| compound | symmetry | method | result |
|---|---|---|---|
| YNb2Pd9 | I4/mmm | r²SCAN | average partial charge on yttrium by Bader partitioning 1.72 e; average partial charge on niobium by Bader partitioning 1.51 e; average partial charge on palladium by Bader partitioning -0.53 e |
| Y2CuZn3Ga4 | P-4m2 | r²SCAN | shear modulus μ 44.1 GPa; Young's modulus (Y) 114 GPa; Poisson's ratio (μ) 0.29; mass per unit volume 6.74 g cm⁻³; bulk modulus 89.7 GPa; universal anisotropy index A^U 0.36 |
| K2NiRh3F12 | R-3m | r²SCAN+U | average atomic basin volume of potassium from Bader analysis 22.9 Å^3; average atomic basin volume of nickel from Bader analysis 8.7 Å^3; average atomic basin volume of rhodium from Bader analysis 12.9 Å^3; average atomic basin volume of fluorine from Bader analysis 14.5 Å^3 |
| AlSn4Sb5 | R3m | r²SCAN+rVV10 | average volume per atom 38 Å³ per atom |
| LuAgSn | P-62m | r²SCAN | reflectance trough wavelength 660 nm; reflectivity at the dip 48 % |
| Ca3Zn4Sn2 | C2/m | r²SCAN | second-order elastic constant C46 -7.8 GPa |
| Pt5Zn4Ga | P4/mmm | r²SCAN | heat of formation -0.6 eV atom⁻¹ |
| CaNiGeN | P4/nmm | r²SCAN | Ni quadrupolar coupling magnitude 0.831 MHz; highest pure quadrupole resonance frequency of nickel 0.416 MHz; electric field gradient (EFG) V_zz at germanium nuclei -12.5 ×10²¹ V/m²; electric field gradient asymmetry η at the germanium nucleus 0.00; Ge quadrupolar coupling magnitude 59.4 MHz; highest pure quadrupole resonance frequency of germanium 9.89 MHz |